Computed values

According to DFT (PBEsol), Ge1 Hf4 O16 Si1 Sn2 (P-4m2) has a calculated band gap of 3.2 eV.